DFT results

A surface O atom (bonded to H, and to C of the adsorbate; donating an H bond to O; 1.0 Å above the adsorbate-free surface's top heavy atom) beside reacted HCHO (turned into CH3O2 (with OH from the slab, on Si)) on α-quartz SiO<sub>2</sub>(0001) surface at a geminal hydroxyl coverage of 9.7 nm⁻² (adsorbate coverage of 0.70 per nm²) was studied in PBEsol ΔSCF on r²SCAN+rVV10 geometries (remark: its lab check passed, but had no case like this; other products may be lower), where its core-level O 1s binding energy (from the vacuum level of the adsorbate-free surface, calibrated to one measured line) equals 538.48 eV and its core-level O 1s binding-energy shift (relative to the substrate's own line) equals 0.50 eV.